First-principles data

PBEsol+D3 run on monoclinic InAlCl6 (space group C2, monoclinic), atomically thin sheet, 1 layer thick (remark: doubtful: it includes the strain energy of another functional's geometry) finished: heat of formation = -1.50 eV per atom
r2SCAN+SOC run on calcium metagermanate perovskite (space group Pnma, orthorhombic), Te dopant on a Ca site, sublattice concentration 1/8 finished: substitution energy = 9.03 eV
r2SCAN+rVV10 run on tetragonal RuNi3Al4 (space group P4/mmm, tetragonal), (110) surface plane, 8.3 Å thick finished: specific surface energy = 2.12 J m⁻²
MACE-MPA-0 (machine-learned potential) run on ZrGa2Al (space group I-4m2) finished: softest optical mode frequency at q = 0 (negative if unstable) = 59.46 cm⁻¹
DFT (PBEsol) run on hexagonal Ca3ZnAl3Ge2 (space group P-62m, hexagonal) finished: second-order elastic constant C33 = 117.5 GPa, second-order elastic constant C44 = 56.66 GPa, Hill-averaged Poisson ratio = 0.214, aggregate compressional wave velocity V_P = 5.641 km s⁻¹, transverse sound velocity v_t of the polycrystalline aggregate = 3.402 km s⁻¹, θ_D from the mean sound velocity = 410.3 K
rev-vdW-DF2 run on gray arsenic (space group R-3m, rhombohedral), +2.4% biaxial strain in the (0001) plane finished: unit-cell parameter a = 3.907 Å [observed: unstrained As (arsenic structure, R-3m): a = 3.76, c = 10.555 Å (299 K, X-ray diffraction)]
TM run on half-Heusler HfRuSb, (110) surface plane, 8.8 Å thick finished: D(E) averaged from about 0.2 eV below to about 0.2 eV above E_F = 1.023 states/eV per atom
hybrid DFT (HSE06) run on hexagonal CaMgIn (space group P-62m, hexagonal), (10-10) surface plane, 13.8 Å thick (remark: doubtful: it includes the strain energy of another functional's geometry) finished: specific surface energy = 0.87 J m⁻²
DFT (r2SCAN) run on triclinic RbK3Sn2I12 (space group P1, triclinic) finished: heat of formation = -1.16 eV per atom
DFT (PBEsol) run on cubic gadolinia (space group Ia-3, cubic), Mo dopant on a Gd site (site 2 of 2), sublattice concentration 1/16 finished: total magnetic moment per cell = 108 Bohr magnetons, largest on-site spin moment = 6.855 Bohr magnetons
DFT (r2SCAN) run on tetragonal MgZr3Co2 (space group P4/mmm, tetragonal), (101) surface plane, 11.8 Å thick (remark: doubtful: it includes the strain energy of another functional's geometry) finished: specific surface energy = 1.87 J m⁻²
DFT (PBEsol) run on CuGaSn3O8 (space group Cm), neutral Sn vacancy (site 2 of 2), 26-atom cell finished: average outward displacement of the defect's nearest neighbors = 0.217 Å, maximum host-atom displacement Δr_max = 1.095 Å
DFT (r2SCAN) run on Ti2Ge (space group P63/mmc), (10-10) surface, 11.6 Å film finished: nearest-neighbor distance averaged over all atoms = 2.601 Å, extent of the slab's atomic coordinates along the surface normal = 10.49 Å, minimum atomic pair distance r_min = 2.549 Å
DFT (r2SCAN) run on rhombohedral Sc2PAs (space group R-3m, rhombohedral), (11-20) surface plane, 7.5 Å thick finished: specific surface energy = 1.52 J m⁻²
DFT (r2SCAN) run on cubic HfTiCr4 (space group F-43m, cubic), neutral Cr on the Hf site, 24 atoms/cell finished: D(E) averaged from about 0.4 eV below to about 0.4 eV above E_F = 0.669 states/eV per atom
PET-OMat-S (machine-learned potential) run on hexagonal La3NiIr2Zn3 (space group P-62m, hexagonal) finished: heat of formation = -0.58 eV per atom
MACE-MPA-0 (machine-learned potential) run on orthorhombic Sr3CoRh2Ir3Ge6 (space group F222, orthorhombic) finished: modulus of rigidity (Hill average) = 46.16 GPa, E_Hill = 115.5 GPa, highest Γ-point phonon frequency of the simulation cell = 222.3 cm⁻¹, mixing enthalpy with respect to I-4m2 SrRhIrGe2 and I-4m2 SrCoIrGe2 = -3.248 meV per atom, Hill-averaged Poisson ratio = 0.251, aggregate compressional wave velocity V_P = 3.980 km s⁻¹
HISS+SOC run on cubic ScHfIrPd (space group F-43m, cubic), (110) surface plane, 11.5 Å thick (remark: doubtful: it includes the strain energy of another functional's geometry) finished: specific surface energy = 1.59 J m⁻²
DFT (PBEsol) run on trigonal Li2ReBr6 (space group P-31m, trigonal) (remark: not the ground state; doubtful) finished: effective mass of electrons = 1.85 m0
DFT (PBEsol) run on Cs2SnCl3Br (space group I4mm), (100) surface, 13.7 Å film finished: CBM depth below vacuum = 2.58 eV
r2SCAN+rVV10 run on orthorhombic PtNi2B (space group Cmcm, orthorhombic), (001) surface plane, 10.5 Å thick finished: specific surface energy = 2.43 J m⁻²
DFT (r2SCAN) run on monoclinic GaAl3P2Sb2 (space group Cm, monoclinic), Te dopant on a Sb site (site 2 of 2), sublattice concentration 1/12 (remark: doubtful) finished: substitution energy = 0.21 eV
OFR2 run on monoclinic Fe3Pd3PtNi2 (space group Cm, monoclinic) finished: calculated electronic band gap = 0.00 eV
DFT (PBEsol) run on HfTa3C2 (space group P63/mmc), neutral C vacancy, 48-atom cell finished: D(E) averaged from about 0.4 eV below to about 0.4 eV above E_F = 0.617 states/eV per atom